DFT results

When the trigonal ordered Cd<sub>0.5</sub>Hg<sub>0.5</sub>S (11-20) surface in P3m1 (film thickness 4.1 Å) is calculated with HSE06, the electron affinity is 3.64 eV.

We ran TASK on the tetragonal Be<sub>2</sub>CaN<sub>2</sub> (100) surface in I4/mcm (film thickness 11.1 Å) and found that its electron affinity is 1.52 eV.

When the hexagonal AsP<sub>2</sub>Ta<sub>3</sub> (11-20) surface in P-6m2 (film thickness 6.6 Å) is calculated with r2SCAN, the electron affinity is 4.45 eV.

We ran PBEsol on the (11-20) surface of La2PAs in R-3m (4.3 Å film) and found that its electron affinity is 2.54 eV.